Computed values

[CCSD(T) with measured sublimation enthalpies] reaction 1/3 [CuCl]3(g) + 1/4 (CH3)2NNH2(g) → Cu(s) + 1/4 CH2NH(g) + 1/4 HCN(g) + HCl(g): ΔHr at 298 K = 0.46 eV
[ωB97M-V with measured sublimation enthalpies] the reaction 3 MoO2Br2(g) + 4 SiH4(g) → Mo(s) + 2 MoOBr3(g) + 4 SiO(g) + 8 H2(g) (remark: this method missed its lab check): ΔHr at 298 K = 3.16 eV
[CCSD(T) with measured sublimation enthalpies] reaction 1/2 Al(CH3)3(g) + NiCl2(g) → Ni(s) + 1/2 Al(CH3)Cl2(g) + CH3Cl(g): ΔHr at 298 K = -2.01 eV
[ωB97M-V with measured sublimation enthalpies] the reaction WCl6(g) + 3/2 Si2H6(g) → W(s) + 3 SiCl2(g) + 9/2 H2(g) (remark: this method missed its lab check): ΔHr at 298 K = -1.24 eV
[ωB97M-V with measured sublimation enthalpies] reaction Ir(hfac)(CO)2(g) + 3/4 AlH3(N(CH3)3)(g) → Ir(s) + 3/4 AlH2(hfac)(g) + 1/2 CF3CHO(g) + 3/4 N(CH3)3(g) + 1/8 C2H4(g) + 2 CO(g), hfac: hexafluoroacetylacetonate (remark: this method missed its lab check): ΔHr at 298 K = -0.11 eV
[ωB97M-V with measured sublimation enthalpies and rev-vdW-DF2's formation energy of the solid] reaction Ni(tmeda)Cl2(g) + 6 SiH3Cl(g) → NiSi2(s) + tmeda(g) + 4 SiH2Cl2(g) + 5 H2(g), tmeda: tetramethylethylenediamine (remark: this method missed its lab check): ΔHr at 298 K = -2.03 eV
[CCSD(T) with measured sublimation enthalpies and rev-vdW-DF2's formation energy of the solid] reaction TiCl4(g) + 11/2 SiH4(g) → TiSi2(s) + 1/2 SiCl2(g) + 3 SiH3Cl(g) + 13/2 H2(g): ΔHr at 298 K = -0.32 eV
[ωB97M-V with measured sublimation enthalpies and rev-vdW-DF2's formation energy of the solid] reaction 2 Ni(EtCp)2(g) + 54 Al(CH3)2Cl(g) → Ni2Al3(s) + 24 AlH(CH3)2(g) + 27 Al(CH3)Cl2(g) + 18 C2H2(g) + 25 CH3(g) (remark: this method missed its lab check): ΔHr at 298 K = 97.67 eV
[ωB97M(2) with measured sublimation enthalpies and rev-vdW-DF2's formation energy of the solid] reaction TiCl4(gas) + 3 SiH3N(CH3)2(gas) ⟶ TiSi(solid) + 3 CH3NCH2(gas) + 2 SiCl2(gas) + 6 H2(gas) (remark: the same calculation in ωB97M-V missed its lab check): ΔHr at 298 K = 6.55 eV
[ωB97M-V with measured sublimation enthalpies] reaction Co(tmeda)Cl2(g) + H2O2(g) → Co(s) + tmeda(g) + O2(g) + 2 HCl(g), tmeda: tetramethylethylenediamine (remark: this method missed its lab check): ΔHr at 298 K = 2.69 eV
[ωB97M(2) with measured sublimation enthalpies and rev-vdW-DF2's formation energy of the solid] the reaction Cu(hfac)2(g) + 2 [Al(CH3)2Cl]2(g) + 21/2 H2(g) → CuAl(s) + Al(hfac)(CH3)2(g) + 2 Al(CH3)Cl2(g) + CH3CCH(g) + C2H4(g) + 4 CH4(g) + 2 H2O(g) + 6 HF(g), hfac: hexafluoroacetylacetonate (remark: the same calculation in ωB97M-V missed its lab check): ΔHr at 298 K = -5.38 eV
[CCSD(T) with measured sublimation enthalpies and rev-vdW-DF2's formation energy of the solid] the reaction Ni(CH2CHCH2)2(g) + 2 SiH2I2(g) → NiSi(s) + SiI4(g) + 2 C2H4(g) + C2H2(g) + 2 H2(g): ΔHr at 298 K = 0.39 eV
[ωB97M-V with measured sublimation enthalpies and rev-vdW-DF2's formation energy of the solid] the reaction Al(CH3CH(CH2)CH3)3(g) + NiCp(NO)(g) → NiAl(s) + 4/5 CpH(g) + CH3CH(CH3)CH3(g) + 2 CH3C(CH2)CH3(g) + CO(g) + 3/5 H2(g) + 1/2 N2(g) (remark: this method missed its lab check): ΔHr at 298 K = -3.37 eV
[CCSD(T) with measured sublimation enthalpies] reaction Ru(acac)2(CO)2(g) + 2 SiH4(g) → Ru(s) + 2 SiH3OC(CH3)(CHC(CH3)(O))(g) + CHCOH(g) + 1/2 O2(g), acac: acetylacetonate: ΔHr at 298 K = 3.85 eV
[ωB97M(2) with measured sublimation enthalpies] overall reaction PtF6(g) + 3 HCOOH(g) → Pt(s) + 3 CO2(g) + 6 HF(g) (remark: the same calculation in ωB97M-V missed its lab check): ΔHr at 298 K = -11.22 eV
[ωB97M(2) with measured sublimation enthalpies and rev-vdW-DF2's formation energy of the solid] reaction 5 Mo((CH3)3CN)2(N(CH3)2)2(g) + 3 SiH3CH3(g) → Mo5Si3(s) + 10 CH3C(CH2)CH3(g) + 3 CH3NCH2(g) + 17 HCN(g) + 28 H2(g) (remark: the same calculation in ωB97M-V missed its lab check): ΔHr at 298 K = 29.05 eV
[ωB97M(2) with measured sublimation enthalpies and rev-vdW-DF2's formation energy of the solid] reaction Co(EtCp)2(g) + 2 SiCl4(g) + 9 H2(g) → CoSi2(s) + 7 C2H4(g) + 8 HCl(g) (remark: the same calculation in ωB97M-V missed its lab check): ΔHr at 298 K = 7.85 eV